crystal	symmetry	theory	calculated bandgap energy [eV]
BeGa₂GeN₄	I4̄2m, no. 121	r2SCAN+rVV10	3.0
CdIn2Cl6	P312	hybrid DFT (HSE06)	3.1
BF₇S	I4̄2m, no. 121	r2SCANh	7.5
HgTe₆	C2, no. 5	hybrid DFT (HSE06)	1.1
BeS₂	Pa3̄, no. 205	hybrid DFT (HSE06)	2.5
Al₂Ca₃Sb₄	Pnnm, no. 58	hybrid DFT (HSE06)	0.6
SiP3H	R3	DFT (r2SCAN)	1.7
IrAsS	Pbca	hybrid DFT (HSE06)	2.5
CsO₃Pa	Pm3̄m, no. 221	hybrid DFT (HSE06)	4.8
NiGeSi2O7	P1	r2SCAN+U	4.1
O₃SiTl₂	Cmc2₁, no. 36	DD-RSH-CAM with spin-orbit coupling	4.1
GaN₄PSi	Cc, no. 9	DFT (r2SCAN)	4.7
Ir₂OsTi	P4/mmm, no. 123	DFT (r2SCAN)	0.0
InSe₄Ta₂	R3̄m, no. 166	DFT (r2SCAN)	0.0
As₂Ga₃GeSb	Imm2, no. 44	r2SCAN+rVV10	0.3
AlBa₂RbTe₄	Pnma, no. 62	hybrid DFT (HSE06)	2.9
Sr2BiBr	R-3m	hybrid DFT (HSE06)	1.1
Al₂MnSb₂Te	P3m1, no. 156	hybrid DFT (HSE06)	1.3
Ca₂F₂O₂	C2/c, no. 15	hybrid DFT (HSE06)	5.8
LiNaO₄Ta₂	P3̄m1, no. 164	hybrid DFT (HSE06)	2.6
Al₅CsGe₄HfO₂₀Tl₄	P4̄, no. 81	hybrid DFT (HSE06)	4.8
schafarzikite-type MgO₄Sb₂	-	DFT (r2SCAN)	2.8
BaHg2As2	I41/amd	G0W0 with spin-orbit coupling	1.3
Cs2HgCdZnSnSb4	C222	hybrid DFT (HSE06)	0.5